cubic TiN (space group Fm-3m, cubic), brittle cleavage along a (100) sheet of C solutes occupying N lattice sites, 2.79 C per nm² or 1 per 4 primitive cells of the plane, neutral cell, cut between atomic planes 2.12 Å apart, with Ti and N outermost on both sides; PBEsol on rescaled r2SCAN geometries (remark: not checked against measurements); W_sep(with C) − W_sep(pure) per C atom for rigid cleavage: 0.30 eV; maximum traction under rigid separation (estimated at the r2SCAN peak-traction opening): 34.2 GPa; peak traction change Δσ_max/σ_max,0 relative to the pure crystal (estimated at the r²SCAN peak opening): 1.9 %